With EV93, we obtain for TiAl3-type VPd3 a D(E) averaged from about 0.4 eV below to about 0.4 eV above EF of 0.845 states/eV per atom, a spin polarisation near the Fermi level of 31.71 % and a maximum spin magnetic moment on a single atom of 0.724 Bohr magnetons.
Calculations on an Al-on-Ge substitution (site 1 of 3) in ordered SrSi0.25Ge0.75 (space group Pmm2) (on 1 of 12 sublattice sites) with HSEsol yield a D(E) averaged from about 0.4 eV below to about 0.4 eV above EF of 0.252 states/eV per atom.
With DFT-r2SCAN, we obtain for neutral antisite Ti on the Ga sublattice (next to 4 Ga, 1 Hf and 7 Ti) in Hf-Ti-Ga compound HfTi5Ga6 (space group Immm) (supercell size: 36 atoms) a D(E) averaged from about 0.4 eV below to about 0.4 eV above EF of 0.734 states/eV per atom.
With DFT-HSE06, we obtain for the neutral Si self-interstitial in Ti8PdSi2Sb4 (space group C2) (supercell size: 30 atoms) a D(E) averaged from about 0.4 eV below to about 0.4 eV above EF of 0.486 states/eV per atom.
Calculations on the Co-Au-Ga compound CoAu2Ga2 (space group P3m1) with BEEF-vdW yield a D(E) averaged from about 0.4 eV below to about 0.4 eV above EF of 0.691 states/eV per atom, a spin polarisation near the Fermi level of -40.35 % and a maximum spin magnetic moment on a single atom of 0.961 Bohr magnetons.
Calculations on the zirconium titanium tantalum silicide ZrTiTa2Si8 (space group C2) with DFT-PBEsol yield a D(E) averaged from about 0.4 eV below to about 0.4 eV above EF of 0.418 states/eV per atom.
Calculations on the Hf-Rh-Ni-Zn compound HfRhNiZn (space group I-4m2) with HISS yield a D(E) averaged from about 0.4 eV below to about 0.4 eV above EF of 0.269 states/eV per atom.
With r2SCAN+SOC, we obtain for a Be-on-Si substitution in hafnium silicide Hf5Si3 (space group P63/mcm) (on 1 of 12 sublattice sites) a D(E) averaged from about 0.4 eV below to about 0.4 eV above EF of 0.461 states/eV per atom.
Calculations on an O-on-N substitution in V4In2CN (space group P-3m1) (on 1 of 4 sublattice sites) with r2SCAN+SOC yield a D(E) averaged from about 0.4 eV below to about 0.4 eV above EF of 0.775 states/eV per atom.
Calculations on the Pt-Au-Zn compound Pt2AuZn (space group P4/mmm) with DFT-HSE06 yield a D(E) averaged from about 0.4 eV below to about 0.4 eV above EF of 0.297 states/eV per atom.
With r2SCAN+SOC, we obtain for the cobalt silicide CoSi (space group R-3m) a D(E) averaged from about 0.4 eV below to about 0.4 eV above EF of 0.497 states/eV per atom, a maximum spin magnetic moment on a single atom of 0.914 Bohr magnetons and a largest absolute orbital contribution to an atom's magnetic moment of 0.017 Bohr magnetons.
Calculations on Zr3SSe4Te (space group P3m1) with rev-vdW-DF2 yield a D(E) averaged from about 0.4 eV below to about 0.4 eV above EF of 0.172 states/eV per atom.
Calculations on a Bi-on-Sn substitution in Mo-Rh-Sn compound MoRh6Sn (space group P4/mmm) (on 1 of 4 sublattice sites) with r2SCAN+SOC yield a D(E) averaged from about 0.4 eV below to about 0.4 eV above EF of 0.664 states/eV per atom.
With r2SCAN+D3(BJ)-ATM, we obtain for Sc3Pd12Sn (space group P4/mmm) a D(E) averaged from about 0.4 eV below to about 0.4 eV above EF of 0.571 states/eV per atom.
Calculations on a Sb-on-Bi substitution in Ga-Bi compound Ga3Bi (space group P4mm) (on 1 of 8 sublattice sites) with HISS yield a D(E) averaged from about 0.4 eV below to about 0.4 eV above EF of 0.393 states/eV per atom.
With DFT-HSE06, we obtain for Sb substituting for Ta in TaNbSi3C5 (space group P3m1) (1 in 4) a D(E) averaged from about 0.4 eV below to about 0.4 eV above EF of 0.187 states/eV per atom.
Calculations on a neutral Ti vacancy (15-fold site) in Ti3AlO (space group Cmcm) (30-atom cell) with DFT-HSE06 yield a D(E) averaged from about 0.4 eV below to about 0.4 eV above EF of 0.423 states/eV per atom.
Calculations on Ag substituting for Pd (site 4 of 4) in Fe2Pd9Bi (space group P4/mmm) (1 in 18) with rMS-RPBEl yield a D(E) averaged from about 0.4 eV below to about 0.4 eV above EF of 0.717 states/eV per atom, a spin polarisation near the Fermi level of -39.98 %, a net magnetic moment of the simulation cell (spin only) of 18.14 Bohr magnetons and a maximum spin magnetic moment on a single atom of 3.515 Bohr magnetons.
With r2SCAN+SOC, we obtain for Ca3Hg2As2P2 (space group Cm) a D(E) averaged from about 0.4 eV below to about 0.4 eV above EF of 0.077 states/eV per atom.
With MS0, we obtain for a N-on-C substitution (next to 3 Hf and 3 W) in hafnium tungsten niobium carbide HfWNbC3 (space group P3m1) (with 8.33% nitrogen) a D(E) averaged from about 0.4 eV below to about 0.4 eV above EF of 0.307 states/eV per atom.
With DFT-HSE06, we obtain for the neutral B interstitial in lanthanum gallium antimonide La2GaSb4 (space group P-4m2) (supercell size: 28 atoms) a D(E) averaged from about 0.4 eV below to about 0.4 eV above EF of 0.283 states/eV per atom.
Calculations on the Mg-Pd-Pt-Cu compound Mg4PdPtCu6 (space group R-3m) with vdW-DF2 yield a D(E) averaged from about 0.4 eV below to about 0.4 eV above EF of 0.308 states/eV per atom.
Calculations on the Ag-Cu-In-Sn compound Ag3Cu2InSn2 (space group Pm) with r2SCAN+D3(BJ)-ATM+SOC yield a D(E) averaged from about 0.4 eV below to about 0.4 eV above EF of 0.306 states/eV per atom.
With DFT (LDA), we obtain for the yttrium manganese aluminum silicide Y3MnAl3Si2 (space group P-62m) (remark: not the ground state) a D(E) averaged from about 0.4 eV below to about 0.4 eV above EF of 0.538 states/eV per atom, a spin polarisation near the Fermi level of -45.91 % and a maximum spin magnetic moment on a single atom of 1.992 Bohr magnetons.
Calculations on a Pt-on-Pd substitution in Sc-Pd-Zn compound ScPd2Zn3 (space group P6/mmm) (with 16.7% platinum) with DFT-r2SCAN yield a D(E) averaged from about 0.4 eV below to about 0.4 eV above EF of 0.523 states/eV per atom.
With AM05, we obtain for the yttrium bismuth telluride Y4BiTe3 (space group Cmmm) a D(E) averaged from about 0.4 eV below to about 0.4 eV above EF of 0.528 states/eV per atom.
With HSE12s+SOC, we obtain for the yttrium tantalum nitride YTaN2 (space group Pnma) a D(E) averaged from about 0.4 eV below to about 0.4 eV above EF of 0.135 states/eV per atom.
With DFT-HSE06, we obtain for NbMo3 (space group P4/mmm) a D(E) averaged from about 0.4 eV below to about 0.4 eV above EF of 0.415 states/eV per atom.
With DFT-r2SCAN, we obtain for a Li-on-Ag substitution in Ag-Cu compound AgCu3 (space group R-3m) (with 25% lithium) a D(E) averaged from about 0.4 eV below to about 0.4 eV above EF of 0.282 states/eV per atom.
With WC, we obtain for a Si-on-Sn substitution (11-fold site) in Sc-Rh-Sn compound Sc2Rh3Sn2 (space group R3m) (on 1 of 8 sublattice sites) a D(E) averaged from about 0.4 eV below to about 0.4 eV above EF of 0.446 states/eV per atom.
With DFT-r2SCAN, we obtain for DyY2PdIn5 (space group Amm2) (remark: doubtful: the cells may be in different spin or electronic states, so their differences needn't come from the stated change) a D(E) averaged from about 0.4 eV below to about 0.4 eV above EF of 0.667 states/eV per atom, a spin polarisation near the Fermi level of -54.91 %, a maximum spin magnetic moment on a single atom of 4.635 Bohr magnetons and an alloy formation enthalpy from the P-62m parent compounds Y3PdIn5 and Dy3PdIn5 of 12.22 meV per atom.
Calculations on a Ni-on-Cu substitution in La-Cu-Al compound La3Cu4Al4 (space group I-42m) (on 1 of 12 sublattice sites) with DFT-r2SCAN yield a D(E) averaged from about 0.4 eV below to about 0.4 eV above EF of 0.564 states/eV per atom.